With HSE06 on r2SCAN geometries, we obtain for a Zn atom (bonded to 5 O; 3.85 Å from the defect) at interstitial H (charge -1; as H on metal; nearest metals Zn at 1.8 Å, In at 2.0 Å, Ga at 2.8 Å, Ga at 3.1 Å and In at 3.2 Å) in amorphous form of InGaZnO4 (remark: such values missed their lab check; a learned potential made the glass; usually not the lowest form at this charge) a C_Q (e²qQ/h) of ⁶⁷Zn of 23.3 MHz.